First-principles data

With AM05, we obtain for CaSF [C2/m, #12] (remark: doubtful) an electron effective mass m* of 1.80 m₀.
With r2SCAN, we obtain for a freestanding sheet of AlScCl6 (biaxial strain ε∥ = +3%) an electron effective mass m* of 1.94 m₀.
With EV93, we obtain for TiCdBaSe4 [P21/m, #11] ((100)-plane biaxial strain: +1%) (remark: doubtful) an electron effective mass m* of 2.79 m₀.
With EV93, we obtain for calcium ferrite-type Al2CaO4 [Pnma, #62] (at 8 GPa) an electron effective mass m* of 0.90 m₀.
Calculations on Cu2O [Pn-3m] (+2.25% shear strain between [110] and [001]) with PBEsol+D3 yield an electron effective mass m* of 0.91 m₀. Measurements on unstrained Cu2O (Pn-3m) find an electron mass of 0.96 m_e.
Calculations on Mg3SrSiN4 [Cm, #8] with PBEsol yield an electron effective mass m* of 0.30 m₀.
Calculations on NbK2FrO4 [I-42m, #121] with SCAN yield an electron effective mass m* of 0.52 m₀.
With r2SCAN+D3(BJ), we obtain for CH6BF4N3 [R3m, #160] an electron effective mass m* of 2.31 m₀.
Calculations on PdCaCl6 [R-3m, #166] with HLE17 (remark: doubtful) yield an electron effective mass m* of 0.37 m₀.
With PBEsol, we obtain for CsNaBi2Ti4O12 [Amm2] (remark: doubtful) an electron effective mass m* of 0.54 m₀.
With r2SCAN+D3(BJ), we obtain for InLaCl6 [C2/c, #15] an electron effective mass m* of 1.04 m₀.
With PBEsol, we obtain for Rb2SnSeTe [P21/m] an electron effective mass m* of 0.35 m₀.
With BLYP, we obtain for TaSrAsO6 [P312, #149] an electron effective mass m* of 0.60 m₀.
Calculations on C10H24Cu2N4O8 [P-1, #2] with LDA (remark: not the ground state; doubtful) yield an electron effective mass m* of 2.42 m₀.
Calculations on SnPb3Se2Te2 [R3m, #160] with PBEsol (remark: doubtful: the gap is so narrow that the bands may be inverted) yield an electron effective mass m* of 0.11 m₀.
With TPSS, we obtain for AgSrTeCl [P4/nmm, #129] an electron effective mass m* of 0.22 m₀.